Calculated properties

We ran r2SCAN+rVV10 on BaCoGa [P4/nmm, tetragonal] and found that its unscreened intraband plasma energy is 2.02 eV, its unscreened plasma energy (minimum over polarisation directions) is 1.54 eV, its lowest plasmon energy is 10.12 eV, its localised surface plasmon Q factor (−ε1/ε2) for 633 nm light is 0.02, its total solar absorptance of an opaque surface is 53 % and its T_vis of a 10 nm film is 39 %.
When Sr5MgIn4 [P4/mmm, tetragonal] is calculated with r2SCAN meta-GGA, the unscreened intraband plasma energy is 4.64 eV, the unscreened plasma energy (minimum over polarisation directions) is 3.76 eV, the lowest plasmon energy is 9.92 eV, the localised surface plasmon Q factor (−ε1/ε2) for 633 nm light is 0.59, the total solar absorptance of an opaque surface is 34 % and the T_vis of a 10 nm film is 37 %.
When Zr2TaRu3 [Cmmm, orthorhombic] is calculated with r2SCAN meta-GGA, the unscreened intraband plasma energy is 4.77 eV, the unscreened plasma energy (minimum over polarisation directions) is 4.32 eV, the lowest plasmon energy is 12.60 eV, the total solar absorptance of an opaque surface is 44 %, the T_vis of a 10 nm film is 20 % and the hyperbolic window width is 0.00 eV.
When V4GeC2P [P-6m2, hexagonal] is calculated with r2SCAN meta-GGA, the unscreened intraband plasma energy is 4.04 eV, the unscreened plasma energy (minimum over polarisation directions) is 3.80 eV, the lowest plasmon energy is 22.27 eV, the localised surface plasmon Q factor (−ε1/ε2) for 633 nm light is 0.02, the total solar absorptance of an opaque surface is 44 % and the T_vis of a 10 nm film is 27 %.
We ran r2SCAN meta-GGA on V3Ru4Si [R-3m] and found that its unscreened intraband plasma energy is 2.94 eV, its unscreened plasma energy (minimum over polarisation directions) is 2.01 eV, its lowest plasmon energy is 17.99 eV, its total solar absorptance of an opaque surface is 40 %, its T_vis of a 10 nm film is 10 % and its hyperbolic window width is 0.00 eV.
When Fe4Pd5Ag [P4/mmm] is calculated with r2SCAN meta-GGA, the unscreened intraband plasma energy is 6.32 eV, the unscreened plasma energy (minimum over polarisation directions) is 5.80 eV, the localised surface plasmon Q factor (−ε1/ε2) for 633 nm light is 0.32, the total solar absorptance of an opaque surface is 34 %, the T_vis of a 10 nm film is 23 % and the hyperbolic window width is 0.00 eV.
We ran r2SCAN meta-GGA on ScPd6Zn [P4/mmm] and found that its unscreened intraband plasma energy is 4.70 eV, its unscreened plasma energy (minimum over polarisation directions) is 4.42 eV, its lowest plasmon energy is 9.22 eV, its total solar absorptance of an opaque surface is 40 %, its T_vis of a 10 nm film is 17 % and its hyperbolic window width is 0.00 eV.
We ran r2SCAN meta-GGA on Zr2PdPt [Pmn2_1, orthorhombic] and found that its unscreened intraband plasma energy is 3.03 eV, its unscreened plasma energy (minimum over polarisation directions) is 2.77 eV, its lowest plasmon energy is 14.35 eV, its total solar absorptance of an opaque surface is 45 %, its T_vis of a 10 nm film is 27 % and its hyperbolic window width is 0.00 eV.
We ran r2SCAN meta-GGA on Cu2AuSnSe4 [I-42m, tetragonal] and found that its unscreened intraband plasma energy is 2.79 eV, its lowest plasmon energy is 14.86 eV, its total solar absorptance of an opaque surface is 68 %, its T_vis of a 10 nm film is 63 %, its hyperbolic window width is 0.00 eV and its average interband dielectric loss factor ε″ over the 800–2500 nm band is 8.8.
When CaPd4Cu2 [I4/mmm, tetragonal] is calculated with r2SCAN meta-GGA, the unscreened intraband plasma energy is 4.07 eV, the unscreened plasma energy (minimum over polarisation directions) is 3.65 eV, the lowest plasmon energy is 7.64 eV, the localised surface plasmon Q factor (−ε1/ε2) for 633 nm light is 0.15, the total solar absorptance of an opaque surface is 42 % and the T_vis of a 10 nm film is 30 %.
When Dy2Al3Si2 [C2/m, monoclinic] is calculated with r2SCAN meta-GGA, the unscreened intraband plasma energy is 4.34 eV, the unscreened plasma energy (minimum over polarisation directions) is 3.88 eV, the lowest plasmon energy is 15.69 eV, the total solar absorptance of an opaque surface is 41 %, the T_vis of a 10 nm film is 16 % and the hyperbolic window width is 0.00 eV.
When LaAg2Sn [P63/mmc] is calculated with r2SCAN meta-GGA, the unscreened intraband plasma energy is 3.67 eV, the unscreened plasma energy (minimum over polarisation directions) is 3.10 eV, the lowest plasmon energy is 11.20 eV, the total solar absorptance of an opaque surface is 48 %, the T_vis of a 10 nm film is 26 % and the hyperbolic window width is 0.00 eV.